First-principles data

Within PBEsol, La2RuAlO6 (No. 123) (pressurized to 8 GPa) is found to have a computed bandgap of 0.0 eV.